With r2SCAN, we obtain for tetragonal intermetallic WFeIr2 (I4/mmm) a shortest Fe–Ir bond length of 2.69 Å and a shortest W–Ir bond length of 2.69 Å. With r2SCAN, we obtain for monoclinic Cu13SnVAs2S16 (Cc) a shortest V–S bond length of 2.21 Å, a shortest Cu–S bond length of 2.25 Å, a shortest As–S bond length of 2.26 Å and a shortest Sn–S bond length of 2.41 Å. With r2SCAN+rVV10, we obtain for K2Sc2HfSe6 (C2/m) a shortest Hf–Se bond length of 2.67 Å, a shortest Sc–Se bond length of 2.71 Å and a shortest K–Se bond length of 3.24 Å. Calculations on Cr3Rh4Ge (I4/mmm) with r2SCAN yield a shortest Cr–Rh bond length of 2.61 Å and a shortest Rh–Ge bond length of 2.61 Å. With r2SCAN, we obtain for rhombohedral intermetallic Y2MgCu9 (R-3m) a distance between nearest copper atoms of 2.45 Å, a shortest Y–Cu bond length of 2.87 Å and a shortest Mg–Cu bond length of 2.91 Å. With r2SCAN, we obtain for orthorhombic praseodymium ytterbium sulfide (PrYbS3) (Cmcm) a shortest Yb–S bond length of 2.62 Å and a shortest Pr–S bond length of 2.83 Å. With r2SCAN, we obtain for Y2CuAu (Amm2) a shortest Cu–Au bond length of 2.82 Å, a shortest Y–Au bond length of 2.98 Å and a shortest Y–Cu bond length of 2.99 Å. With r2SCAN, we obtain for trigonal Ba4LaTiNb3O15 (P3m1) a shortest Nb–O bond length of 1.86 Å, a shortest Ti–O bond length of 1.87 Å, a shortest La–O bond length of 2.45 Å and a shortest Ba–O bond length of 2.71 Å.